Calculated properties

Task: estimate the PBEsol ΔSCF on r2SCAN+rVV10 geometries result for a C atom (bonded to 3 H and Al; one of 2 alike) of intact adsorbed AlHMe2 on a-HfO2 with OH coverage of 6.7 nm⁻² (adsorbate coverage of 0.84 per nm²) (remark: not checked against measurements; one small patch, and a learned potential made the glass).
Answer: core-level C 1s binding-energy shift (relative to C bonded to 3 H and Al in gaseous AlHMe2) -1.96 eV

Q: What does PW6B95-D3(BJ)//ωB97X-D3(BJ) give for the product complex of the gas-phase ligand exchange SiBr2(CH3)2 + Al(CH3)3 → SiBr(CH3)3 + Al(CH3)2Br (singlet) (remark: not checked against measurements)?
A: The H − H(separated reactants) at 298 K is -128.9 kJ/mol.

Q: What does DFT-HSE06 give for bismuth replacing aluminum in Al3GaP4 [P-43m, No. 215] (alloy with ordered site occupancies)?
A: The d_min(Bi–P), q = +2 is 2.55 angstrom, the displacement of Bi from the lattice site in charge state +2 is 0.00 angstrom, the d_min(Bi–P), q = +1 is 2.63 angstrom and the displacement of Bi from the lattice site in charge state +1 is 0.00 angstrom.

Task: estimate the DFT-HSE06 result for a near-interface Ge vacancy in SiO2/Si0.75Ge0.25(110) (Si0.75Ge0.25 pseudomorphic to Si) (depth in Si0.75Ge0.25 = 6.5 Å relative to interface 2, first-shell neighbours 1×Ge, 3×Si) (remark: one site in one model; includes a wider rearrangement of the stack; this method missed its lab check).
Answer: Fermi level position above the Si0.75Ge0.25 VBM where the stable charge state changes between 0 and -1 0.50 eV, CTL (0/-1) depth below the Si0.75Ge0.25 CBM 0.39 eV, (0/-1) charge transition level above the VBM of amorphous SiO2 4.36 eV, E_c − E(0/-1), amorphous SiO2 3.11 eV, Fermi level position above the Si0.75Ge0.25 VBM where the stable charge state changes between -1 and -2 0.78 eV and CTL (-1/-2) depth below the Si0.75Ge0.25 CBM 0.11 eV

Q: What does optB88-vdW on rev-vdW-DF2 geometries give for an ordered monolayer of the carboxylic acid C13H10O2 (R-COOH → RCOO* + ½ H2, R = biphenyl-4-yl) on clean Ni(111) (surface density 4.81 molecules per nm², 2 in each cell) (remark: not checked against measurements; noisy by about 0.05 eV)?
A: The WF of the uncoated surface is 5.38 eV.

Q: What does transition-state theory on HSE06-D3(BJ)//r2SCAN+rVV10 give for the ligand transfer F* + SiHCl(CH3)2 → Cl* + SiHF(CH3)2, which hands Cl to a top Y atom (originally bonded to 3 O and 3 F) on fluorinated (111) facet of bixbyite Y2O3 carrying 3.1 F per square nanometre (cell area 1.94 nm²) (remark: r2SCAN+rVV10 missed its lab check on barriers; the reagent may bind far more strongly at the surface's O)?
A: The lg(k/s⁻¹) at 150 °C, reactant already adsorbed is 0.2, the lg(k/s⁻¹) at 250 °C, reactant already adsorbed is 2.5 and the lg(k/s⁻¹) at 350 °C, reactant already adsorbed is 4.0.

Task: estimate the rev-vdW-DF2//r2SCAN+rVV10 result for the etch step *AlCl + Cl2(g) → *AlCl-Cl + Cl (on 1 Al), where Cl is shared with Al (Cl2 splitting its Cl-Cl bond; once the site has reacted with 1 Cl2) on bare AlN(10-10) (0.93 nm² cell) (remark: not checked against measurements; a higher saddle may lie on the way; a lower path may exist; a spin crossing wasn't calculated; the product is barely a minimum; the saddle covers only a later part of the step; the saddle covers only part of the step).
Answer: backward barrier 0.03 eV

Q: What does DFT-HSE06 give for Cu on Si's site in Si2CN4 [Aea2] (with the pure elements as reservoirs) (remark: not checked against measurements)?
A: The formation energy with the Fermi level at midgap is 5.79 eV, the most stable charge state with the Fermi level at midgap is -2 e, the E_f(q = +2, E_F = E_VBM) is 6.05 eV, the E_f(q = +1, E_F = E_VBM) is 6.76 eV, the E_f(q = -1, E_F = E_VBM) is 9.50 eV and the E_f(q = -2, E_F = E_VBM) is 11.57 eV.